hybrid DFT (HSE06) run on rhombohedral LAO in R-3c, cobalt-on-aluminum substitution, lowest-energy structure taken separately for each charge (remark: rough, as the host's stress is far from linear; the supercell may bias an open shell's anisotropy; not checked against measurements) finished: lowest principal value of the elastic dipole (positive if it expands the crystal) (charge -1, Fermi level at the valence band top) = 9.9 eV, middle principal value of the elastic dipole (positive if it expands the crystal) (charge -1, Fermi level at the valence band top) = 12.3 eV, highest principal value of the elastic dipole (positive if it expands the crystal) (charge -1, Fermi level at the valence band top) = 12.3 eV
DFT (r2SCAN) run on amorphous Ga-Zn oxide (Ga:Zn = 2:1), O atom (bonded to 2 Ga and 1 Zn; 3.19 Å from the defect) at interstitial H (charge +1; as a hydroxyl; nearest metals Ga at 2.3 Å, Ga at 2.5 Å, Ga at 2.5 Å, Ga at 2.7 Å and Zn at 2.8 Å) (remark: not checked against measurements; a learned potential made the glass; includes a lasting rearrangement of the glass; without the cell's charged background, about 0.2 eV higher per unit of positive charge; with the core hole its sign may differ) finished: initial-state O 1s binding-energy shift (relative to its element's mean in the defect-free film) = 0.08 eV, initial-state O 1s binding-energy shift (relative to the same atom without the defect) = -0.03 eV
r²SCAN on r²SCAN+rVV10 geometries run on bare Al(111) surface, N atom (bonded to 2 C and Si, and to Al of the surface) of intact adsorbed SiH3(NMe2), areal coverage of 0.91 per square nanometer finished: Bader charge of N (ground state) = -1.60 e, Bader charge of N (with the core hole, counting its charge) = -1.38 e, adsorbate's gain of Bader electrons with the core hole (which overstates the charge transfer) = 0.41
r²SCAN+rVV10 run on F-terminated wurtzite ZnO(10-10) with 11.9 F/nm², ligand transfer F* + SiFCl3 → Cl* + SiF2Cl2, which hands Cl to a top Zn atom (originally bonded to 4 F and 1 O), 1.34 nm² supercell (remark: the surface is metastable, as it has a lower form) finished: Cl-Zn distance at the transition state (a bond that the reaction forms) = 2.60 Å, Si-F distance at the transition state (a bond that the reaction forms) = 1.76 Å, Si-Cl distance at the transition state (a bond that the reaction breaks) = 2.25 Å, F-Zn distance at the transition state (a bond that the reaction breaks) = 2.13 Å, lower bound on the transition state's imaginary frequency = 55 cm-1